{"formula": "SnGe2Si3N8", "sg": "Pm", "case": "+1.2% biaxial strain in the (010) plane", "xc": "GGA-PBE", "strain energy per atom [meV atom⁻¹]": 3.984, "average in-plane normal stress (+ tensile, − compressive) [GPa]": 4.326}
{"formula": "gallium nitride (GaN)", "case": "uniaxially strained by -2% along [0001]", "xc": "Stillinger-Weber (force field)", "strain energy per atom [meV atom⁻¹]": 4.404, "σ (uniaxial, tension positive) [GPa]": -6.080}
{"formula": "In3GaP4", "sg": "P-43m", "case": "-2% uniaxial strain along [111]", "xc": "PET-MAD-S 1.6 (machine-learned potential)", "strain energy per atom [meV atom⁻¹]": 3.635, "σ (uniaxial, tension positive) [GPa]": -2.352}
{"formula": "SnSiO4", "sg": "Pc", "case": "uniaxially strained by +1% along [010]", "xc": "GGA-PBEsol", "strain energy per atom [meV atom⁻¹]": 0.011, "σ (uniaxial, tension positive) [GPa]": 0.231}